r2SCAN meta-GGA run on Sn3Ti5 (space group P6_3/mcm), T/K = 600 (remark: metallic, and in good metals electrons carry most of the heat; the lattice part leaves out scattering by electrons, so may be too high) finished: lattice thermal conductivity (a) = 2.3 W/(m K), lattice thermal conductivity (b) = 2.3 W/(m K), lattice thermal conductivity (c) = 4.3 W/(m K)
r2SCAN meta-GGA run on Sn2Ta (space group Fddd), T/K = 300 (remark: metallic, and in good metals electrons carry most of the heat; the lattice part leaves out scattering by electrons, so may be too high) finished: electronic thermal conductivity by Wiedemann Franz at 300 K (PBEsol) = 14 W/(m K), lattice thermal conductivity (a) = 2.7 W/(m K), lattice thermal conductivity (b) = 2.8 W/(m K), lattice thermal conductivity (c) = 2.2 W/(m K)